[ωB97M-V//ωB97X-D3(BJ)] gaseous CoCp(N2)⁺, cation of: (cyclopentadienyl)(dinitrogen)cobalt: multiplicity of the most stable spin state = 4
[ωB97M-V//PBE0-D3(BJ)] gaseous RuHI2: multiplicity (2S + 1) of the ground state = 4
[ωB97M-V//PBE0-D3(BJ)] gaseous Ge(iPrCp)2: multiplicity (2S + 1) of the ground state = 1
[ωB97M-V//ωB97X-D3(BJ)] gaseous CoHCl2, name: dichlorohydridocobalt: multiplicity of the most stable spin state = 3
[ωB97M-V//PBE0-D3(BJ)] gaseous Cr(mmp)3, mmp: 1-methoxy-2-methyl-2-propoxo: multiplicity (2S + 1) of the ground state = 4
[ωB97M-V//PBE0-D3(BJ)] gaseous Cr(CO)5(PH3): multiplicity (2S + 1) of the ground state = 1
[ωB97M-V//ωB97X-D3(BJ)] gaseous Te(SiMe3)⁺, cation of: (trimethylsilyl)tellurium: multiplicity of the most stable spin state = 3
[ωB97M-V//ωB97X-D3(BJ)] gaseous SnClI, name: chloroiodotin: multiplicity of the most stable spin state = 1
[ωB97M-V//ωB97X-D3(BJ)] gaseous MoO(N(CH3)2)Cl2: lowest-energy spin multiplicity = 2
[ωB97M-V//PBE0-D3(BJ)] gaseous ReBr(CO)5: multiplicity (2S + 1) of the ground state = 1
[ωB97M-V//PBE0-D3(BJ)] gaseous AuMe3(PMe3): multiplicity (2S + 1) of the ground state = 1
[ωB97M-V//ωB97X-D3(BJ)] gaseous SiBr(OMe), name: bromo(methoxo)silicon: multiplicity of the most stable spin state = 1
[ωB97M-V//ωB97X-D3(BJ)] gaseous CrOCl3⁻, anion of: trichlorooxochromium: multiplicity of the most stable spin state = 3
[ωB97M-V//PBE0-D3(BJ)] gaseous NiF (remark: the program warned about an electronic state): multiplicity (2S + 1) of the ground state = 2
[ωB97M-V//ωB97X-D3(BJ)] gaseous Zn(CH2)(CH3): lowest-energy spin multiplicity = 2
[ωB97M-V//ωB97X-D3(BJ)] gaseous RuH3, name: ruthenium trihydride: multiplicity of the most stable spin state = 2